Simulation summary

| crystal | symmetry | case | functional | result |
|---|---|---|---|---|
| BN | - | sheet, +1% biaxial strain in its plane | PBEsol | E$_{strained}$ − E$_{unstrained}$ 5.779 meV atom⁻¹; mean in-plane 2D stress (positive = tensile) 3.433 N/m |
| BiTeCl | P6$_3$mc | uniaxial [0001] strain of +1.5%, laterally clamped | MACE-MPA-0+D3(BJ) (machine-learned potential) | E$_{strained}$ − E$_{unstrained}$ 0.679 meV atom⁻¹; uniaxial tensile stress (negative in compression) 0.429 GPa |